r2SCAN+SOC run on InAuPd4(100) in C2/m, t_film = 8.4 Å finished: average DOS within approximately ±0.2 eV of the Fermi level = 0.606 states/eV per atom
AM05 run on HgSnBi2, (11-20) film, about 9 Å thick ({110} on the underlying cubic axes), with Cd for the outermost Hg finished: vacuum work function = 4.07 eV
HSEsol+SOC run on perovskite OsNaO3(100), t_film = 5.4 Å finished: IP = 5.17 eV
r²SCAN run on indium nitride (InN) finished: enthalpy of formation = -0.10 eV atom⁻¹ [expt.: formation enthalpy = -4.8 kcal/mol (298 K)]
r²SCAN run on Sn3MoS4Te4 in Cm, neutral Mo on the Sn site (Mo_Sn) (3-fold site), cell size N_atoms = 24 finished: avg. 1NN radial relaxation around the defect (+ outward, − inward) = -0.098 Å, maximum change in position of a host atom = 0.440 Å
r2SCAN+rVV10+SOC run on Sn3HfS5Se3 in Pm (remark: doubtful) finished: m_h* (harmonic average over directions) = 0.467 mₑ
PBEsol run on ScCuIn in P63/mmc, Hf substituting for Sc, 1 in 12 finished: substitutional energy = 0.52 eV
PBEsol run on CrMo, (110)-cut slab, approximately 10 Å thick, with Ti on the outermost Cr sites finished: average nearest-neighbor distance = 2.573 Å, z_max − z_min of the atomic positions = 8.619 Å, separation between a replacement atom and the closest atom in the rest of the thin film = 2.585 Å
SevenNet-l3i5 (machine-learned potential) run on Zn4Y3Sr in P4/mmm, neutral Zn on the Sr site (Zn_Sr), 32-atom cell, μ_i = μ_i(pure element) finished: E_f = 0.44 eV
PET-OMAD-S (machine-learned potential) run on Ag2HfS2Te in C2/m finished: volume = 24.6 A^3/atom
LDA run on Ga2In2N3As in R3m, Mg atom occupying an In lattice site (Mg_In) (4-fold site), 1/8 substitution (remark: doubtful: it includes the strain energy of another functional's geometry) finished: substitutional energy = -1.57 eV
HSE12s run on ordered MgSe0.8Te0.2(100) in I-4m2, t_film = 4.3 Å finished: calculated bandgap energy = 3.23 eV
EAM (force field) run on Al3Ti3Zr2 in F222 finished: volume = 19.1 A^3/atom
r²SCAN run on SnInSr2 in P21/m, Ca atom occupying a Sr lattice site (Ca_Sr) (next to 4 In and 3 Sn), 1/16 substitution finished: substitutional energy = 0.12 eV
PBEsol run on RhBa2 in P-3m1 finished: average DOS within approximately ±0.2 eV of the Fermi level = 0.673 states/eV per atom, Fermi velocity averaged over the Fermi surface = 4.487 10⁵ m/s, polycrystalline shear modulus in the Voigt-Reuss-Hill approximation = 4.96 GPa, VRH-averaged elastic modulus E = 13.10 GPa, C11 = 30.84 GPa, C12 = 11.61 GPa
r2SCAN+SOC run on Zr3HfCN3(110) in P4mm, t_film = 11.4 Å (remark: doubtful) finished: average DOS within approximately ±0.2 eV of the Fermi level = 0.342 states/eV per atom
r²SCAN run on SnNi2La2 in P4/mbm finished: average DOS within approximately ±0.4 eV of the Fermi level = 0.691 states/eV per atom
HSE06 run on CoRuSc6(100) in I4/mmm, t_film = 6.7 Å finished: calculated bandgap energy = 0.00 eV
HSE06 run on Au3Cu2Ge in P4/mmm, (110) surface, 6.6 Å film finished: calculated bandgap energy = 0.00 eV
HSE06 run on Ni3PtSi4(010) in P21/m, t_film = 8.5 Å finished: vacuum work function = 4.73 eV
HSE12s run on CsCl2(100) in I4/mmm, t_film = 9.4 Å (remark: doubtful: it includes the strain energy of another functional's geometry) finished: surface energy per unit area = 0.20 J/m2
HSE06 run on HfN, (11-20) film, about 8 Å thick, with Mo for the outermost Hf finished: vacuum work function = 4.27 eV
SOGGA run on Al2ZnAu8(001) in P-1, t_film = 6.6 Å finished: vacuum work function = 4.77 eV
HSE06 run on TaCrAlC in P-6m2, (11-20) surface, 7.4 Å film (remark: doubtful: it includes the strain energy of another functional's geometry) finished: surface energy per unit area = 2.53 J/m2